First-principles data

formula, case, method, remark, formation energy at the most stable site (charge +1) [eV], "formation energy at the most stable site (charge -1, counting only the hydride at -1) [eV]"
interstitial H in amorphous In-W oxide (In:W = 5:1), "mean over samples, Fermi level at the conduction band minimum, against ½H2", HISS, "a learned potential made the glass; not checked against measurements; single trapped electrons weren't searched, and may be lower in hybrids", -0.67, 0.05